At the HSE06 level, Li₆GeS (I4₁/amd, #141) shows a calculated smallest valence-to-conduction band separation at the same k-point of 1.79 eV.
At the PBE level, LiCdMn₂Se₄ (I4̄, #82) shows a density ρ of 4.48 g/cm³, a decomposition energy ΔE_d (compound minus competing phases) of 69 meV per atom, a cohesive energy of 3.16 eV/atom and a N(E_F) of 0.40 per eV per atom.
According to r2SCAN, Ba₇PdZn (C2/m, #12) has a magnetization M of 0.15 μB/atom.
According to PBE, CoAsS (Pmn21) has a decomposition energy ΔE_d (compound minus competing phases) of -84 meV per atom and a N(E_F) of 0.051 per eV per atom.
At the r2SCAN level, U2Ru3Pt3 (Pmmm) shows an atomic volume of 16.5 Å^3/atom.
According to PBE, Mn₃Fe₃Si₂ (Im3̄m, #229) has a magnetization M of 1.44 μB/atom.
At the r2SCAN level, MnVO4 (Pnc2) shows a density ρ of 4.91 g/cm³, a decomposition energy ΔE_d (compound minus competing phases) of 38 meV per atom, a cohesive energy of 5.52 eV/atom and a N(E_F) of 0.22 per eV per atom.
According to r2SCAN+rVV10, KAgHgI₄ (I4̄, #82) has an atomic volume of 46.0 Å^3/atom.
At the r2SCAN+rVV10 level, CaP (P-62m) shows a magnetization M of 0.00 μB/atom.
At the r2SCAN+U level, LiWF₄ (P2/c, #13) shows a magnetization M of 0.00 μB/atom.
According to PBE, MgCo2 (Fd-3m) has a density ρ of 5.87 g/cm³, a decomposition energy ΔE_d (compound minus competing phases) of 17 meV per atom, a cohesive energy of 3.85 eV/atom and a N(E_F) of 1.09 per eV per atom.
At the r2SCAN+U level, Sr2MnTiO6 (P4/mmm) shows an atomic volume of 11.5 Å^3/atom.
At the r2SCAN level, VNiPt (Cmcm, #63) shows an atomic volume of 12.9 Å^3/atom.
At the r2SCAN level, EuTiTaO₆ (Cm, #8) shows a ΔE_f of -3.27 eV/atom.
According to r2SCAN, Y₃Co₃Sb₄ (Fdd2, #43) has a ΔE_f of -0.64 eV/atom.
At the r2SCAN+U level, Mo₂Si₄O₇(PO₄)₄ (P1̄, #2) shows a ΔE_f of -2.59 eV/atom.
According to PBE, Cs₅TlTe₃ (Cm, #8) has a ΔE_f of -0.90 eV/atom.
At the r2SCAN level, Ba₂Au₁₅As₂ (R3̄m, #166) shows a magnetization M of 0.00 μB/atom.
According to PBE, Sc₄Pt₇Ga₆ (Im3̄m, #229) has a density ρ of 11.42 g/cm³, a decomposition energy ΔE_d (compound minus competing phases) of -62 meV per atom, a cohesive energy of 5.18 eV/atom and a N(E_F) of 0.31 per eV per atom.
At the r2SCAN+rVV10 level, potassium metasilicate (C2/m, #12) shows a ΔE_f of -2.55 eV/atom. Measurements on K2SiO3 (phase not stated) find a formation enthalpy of -2.6922 eV/atom (298 K, crystalline, from the elements).
According to r2SCAN+rVV10, Ir₂SbAsTe₂ (P2₁, #4) has a ΔE_f of -0.47 eV/atom.
According to r2SCAN, LiSc₂TaC₂ (P6₃/mmc, #194) (no spin) has a ΔE_f of -0.58 eV/atom.
At the r2SCAN+U level, BeCr₃O₆ (P2₁, #4) shows a ΔE_f of -2.43 eV/atom.
At the PBE level, Cs₂Tl₂Pb (I4/m, #87) shows a ΔE_f of -0.17 eV/atom.
At the PBE level, Cs₂HgPb (Cmcm, #63) shows a calculated VBM–CBM gap of 0.24 eV.
According to r2SCAN+U+rVV10 fit to orders, RbVCl₃ (P6₃/mmc, #194) (transition: Néel) has a θ_CW (fit to energies of magnetic configurations) of -582 K.
According to r2SCAN, Cs5S2Cl (P212121) has a magnetization M of 0.00 μB/atom.
According to r2SCAN+U, FeNF₃ (I4₁md, #109) has a magnetization M of 0.00 μB/atom.
According to r2SCAN+rVV10, Li₄TiS₄ (I4₁/amd, #141) (no spin) has a ΔE_f of -1.39 eV/atom.
According to diffusion Monte Carlo on cohesion (with LDA's fixed nodes), scandium oxide chloride (Pmmn, #59) has a diffusion Monte Carlo cohesive energy of 5.85 eV/atom.
According to r2SCAN+U, CrTi(BO₃)₂ (R3̄, #148) has an atomic volume of 9.1 Å^3/atom.
At the PBE0 level, lutetium disilicate (C2/m, #12) shows a magnetization M of 0.00 μB/atom.